Computed values

crystal	symmetry	case	theory	migration barrier via the ion's own sites only [eV]
luzonite-type InGa$_3$P$_4$	P$\bar{4}$3m, No. 215	In vacancy hopping, ion charge: 3, path: the easiest	r2SCAN on a learned potential's paths	4.00
CdZnTe$_2$	P$\bar{4}$m2, No. 115	Zn vacancy hopping, ion charge: 2, path: the easiest	r2SCAN+rVV10 on a learned potential's paths	1.30
BiScS$_3$	R3c, No. 161	Sc vacancy hopping, ion charge: 3, path: the easiest	r2SCAN on a learned potential's paths	2.43
MgZn$_3$O$_4$	Pmn2$_1$, No. 31	Mg vacancy hopping, ion charge: 2, path: the easiest	r2SCAN on a learned potential's paths	2.81
BiSb$_3$Te$_6$	R$\bar{3}$m, No. 166	Bi vacancy hopping, ion charge: 3, path: the easiest	HSE06 on a learned potential's paths	1.63
Sc$_3$MoO$_6$	R$\bar{3}$, No. 148	Sc vacancy hopping, ion charge: 3, path: the easiest	r2SCAN+U on a learned potential's paths	1.99
TiFeIrGa	F$\bar{4}$3m, No. 216	Fe vacancy hopping, path: the easiest	r2SCAN on a learned potential's paths	6.38
InGa$_3$As$_4$	P$\bar{4}$3m, No. 215	In vacancy hopping, ion charge: 3, path: the easiest	r2SCAN+rVV10 on a learned potential's paths	3.60
AgCu2PS4	Pmn21	Ag migration by the vacancy mechanism, charge: 1, path: the easiest	HSE06 on a learned potential's paths	1.09